Calculated properties

Within DD-PBE0 on HSE06 geometries, C on Ge's site next to N on Ge's site in diamond-cubic Ge (Fd-3m) (at the measured lattice, charge 0, spin 1/2, about C3v symmetry) is found to have a total carbon spin population of 0.49 electrons, a total germanium spin population of 0.50 electrons and a total nitrogen spin population of 0.01 electrons.